Calculated properties

When LiSrAl₃P₄ in P4̄3m is calculated with GGA-PBE, the calculated band gap is 1.4 eV.
We ran HSE on a sheet of SnPtSSe3 in Pm (4 layers) and found that its calculated band gap is 0.7 eV.
When a (100)-oriented LuTiO₃Cl surface in C2/m (4.8 Å thick layer) is calculated with GGA-PBE, the calculated band gap is 2.5 eV.
When ordered In₀.₇₅Ga₀.₂₅P₀.₂₅As₀.₇₅ in Pm is calculated with RPBE+D3 (remark: doubtful: the gap is so narrow that the bands may be crossed or inverted), the calculated band gap is 0.1 eV.
We ran HSE06@PBE on a sheet of InGaSe2 and found that its calculated band gap is 2.5 eV.
When ordered BaZr₀.₅Hf₀.₅O₃ in Fm3̄m is calculated with HSE06@PBE, the calculated band gap is 5.2 eV.
We ran PW91 on a sheet of Ge10SiCP12 and found that its calculated band gap is 1.3 eV.
When BaEuO2 in P4/mmm is calculated with GGA-PBE, the calculated band gap is 0.0 eV.
We ran HSE on a sheet of SnPtS2Se2 in Pm (1 layer) and found that its calculated band gap is 1.7 eV.
We ran HSE on a (112̄0)-oriented Si₃GeSn₂ surface in P3m1 (H-terminated 6.3 Å slab) and found that its calculated band gap is 2.1 eV.
We ran GGA-PBEsol on a (110)-oriented RhCoAl₂ surface in P4/mmm (4.2 Å thick layer) and found that its calculated band gap is 0.0 eV.
When a (010)-oriented In₃P₂As surface in Imm2 (6.3 Å thick layer) is calculated with r²SCAN, the calculated band gap is 0.8 eV.